Formula, Symmetry, Case, Method, Remark, Electronic DOS in a window of about ±0.4 eV centered on the Fermi energy [states/eV per atom]
monoclinic Hf2Zr5CN6, No. 8, under biaxial strain of -1.2% in the (001) plane, DFT (PBE), -, 0.282
monoclinic ZrMoSi4, No. 3, -, DFT (LDA), -, 0.301
tetragonal Sr5Si3, No. 140, under biaxial strain of +1.5% in the (001) plane, DFT (r2SCAN), doubtful, 0.386
orthorhombic WMo2ReTe8, No. 25, -, rev-vdW-DF2, -, 0.236